* BaSi4O9 [C2/m, #12]: r2SCAN net magnetization 0.00 μ_B/atom
* Cu4Ti3O8 [R-3m, #166]: r2SCAN calculated minimum direct band gap 0.95 eV
* BiP5 [R3]: HSE06 calculated minimum direct band gap 1.93 eV, calculated fundamental gap including spin–orbit effects 1.64 eV
* Tb2ScNi2 [R-3]: a learned potential, on a structure that the potential relaxed and DFT didn't MLIP-relaxed volume (no DFT relaxation) 20.71 Å³ per atom, MLIP formation energy (MLIP-relaxed structure, no DFT relaxation) -0.367 eV per atom, MLIP energy above competing phases (MLIP-relaxed structure, no DFT relaxation) 23 meV per atom